PtGa2 (space group P-62m) / r2SCAN / magnetic moment: 0.0 μB/atom
GaTiN (space group P3m1) / r2SCAN / volume: 13 Å³/atom
SrCa3Mn4O12 (space group Pmc21) / r2SCAN+U / volume: 10 Å³/atom
Co2Au2O5 (space group C2/m) / r2SCAN+U (remark: the magnetic order is undecided) / largest atomic moment: 2.49 μB / magnetisation: 0.34 T / size of the spin polarisation at Fermi level: 69 % / lead of parallel spins over the best other order: 0.0 meV per magnetic atom